Simulation summary

Q: What does GGA-PBEsol give for a (11-20) slab of rhombohedral In3Al2PSb4 (R3m, #160) (8.8 Å film)?
A: The surface energy is 0.48 J m-2.

Q: What does BEEF-vdW give for a (001) slab of monoclinic Co2PtNi8 (C2/m, #12) (10.7 Å film) (remark: doubtful: it includes the strain energy of another functional's geometry)?
A: The surface energy is 2.45 J m-2.

Q: What does AM05 give for the (11-20) surface of BaSr2Ca4 (P3m1) (4.0 Å film) (remark: doubtful: it includes the strain energy of another functional's geometry)?
A: The surface energy is 0.65 J m-2.

Task: estimate the GGA-PBEsol result for a (11-20) slab of rhombohedral TlAsTe2 (R3m, #160) (4.2 Å film).
Answer: surface energy 0.23 J m-2

Task: estimate the HSE result for a (100) slab of orthogersdorffite (NiAsS) (11.2 Å film) (remark: doubtful: it includes the strain energy of another functional's geometry).
Answer: surface energy 0.31 J m-2

Task: estimate the r2SCAN+D3(BJ) result for a (001) slab of cubic Ca2NH (Fd-3m, #227) (12.5 Å film).
Answer: surface energy 0.84 J m-2

Q: What does r²SCAN give for a (11-20) slab of hexagonal Ta2CN (P-6m2, #187) (7.4 Å film)?
A: The surface energy is 2.96 J m-2.

Task: estimate the AM05 result for a (110) slab of tetragonal La4PdAg3 (P4/mmm, #123) (13.2 Å film) (remark: doubtful: it includes the strain energy of another functional's geometry).
Answer: surface energy 0.92 J m-2

Q: What does DFT-LDA give for the (10-11) surface of Na3Bi (P-3c1) (10.3 Å film) (remark: doubtful: it includes the strain energy of another functional's geometry)?
A: The surface energy is 0.48 J m-2.

Q: What does r²SCAN give for a (010) slab of monoclinic Na2CrF4 (P21/c, #14) (14.0 Å film)?
A: The surface energy is 0.47 J m-2.

Task: estimate the HSE result for a (100) slab of tetragonal Zn5SSe2Te2 (I-4m2, #119) (6.1 Å film).
Answer: surface energy 0.35 J m-2

Q: What does GGA-PBEsol give for the (100) surface of WVO4 (Pmn21) (5.6 Å film)?
A: The surface energy is 1.46 J m-2.

Task: estimate the GGA-PBEsol result for the (001) surface of PtPd3Ag2 (P21/m) (8.4 Å film).
Answer: surface energy 1.61 J m-2

Q: What does r²SCAN give for a (100) slab of tetragonal HfRhNiZn (I-4m2, #119) (6.0 Å film)?
A: The surface energy is 2.10 J m-2.

Q: What does r2SCAN+SOC give for a (100) slab of tetragonal PtPd3 (I4/mmm, #139) (3.9 Å film)?
A: The surface energy is 1.81 J m-2.

Q: What does mBEEF give for a (100) slab of tetragonal TaIrZn2 (I-4m2, #119) (10.4 Å film) (remark: doubtful: it includes the strain energy of another functional's geometry)?
A: The surface energy is 2.03 J m-2.

Q: What does r2SCAN+rVV10 give for a (101) slab of tetragonal WPtAu (P4/nmm, #129) (8.1 Å film) (remark: doubtful: it includes the strain energy of another functional's geometry)?
A: The surface energy is 2.28 J m-2.

Task: estimate the r²SCAN result for a (010) slab of monoclinic Ca2AgCu2 (C2/c, #15) (8.4 Å film).
Answer: surface energy 0.84 J m-2

Task: estimate the HSE result for a (0001) slab of hexagonal Fe3Al (P63/mmc, #194) (10.3 Å film) (remark: doubtful: it includes the strain energy of another functional's geometry).
Answer: surface energy 1.88 J m-2

Q: What does GGA-PBEsol give for a (100) slab of tetragonal BaPtSi3 (I4mm, #107) (11.0 Å film)?
A: The surface energy is 0.98 J m-2.

Task: estimate the GAM result for a (11-20) slab of hexagonal TiNbAlN (P-6m2, #187) (4.5 Å film) (remark: doubtful: it includes the strain energy of another functional's geometry).
Answer: surface energy 2.54 J m-2

Q: What does r2SCAN+SOC give for a (110) slab of tetragonal V8Au (I4/mmm, #139) (6.3 Å film) (remark: doubtful: it includes the strain energy of another functional's geometry)?
A: The surface energy is 3.26 J m-2.

Q: What does DFT-LDA give for a (010) slab of orthorhombic Ag2AsS3 (Imm2, #44) (17.1 Å film) (remark: doubtful: it includes the strain energy of another functional's geometry)?
A: The surface energy is 0.32 J m-2.

Q: What does GGA-PBEsol give for a (010) slab of orthorhombic LiTaO3 (Cmcm, #63) (7.5 Å film)?
A: The surface energy is 3.13 J m-2.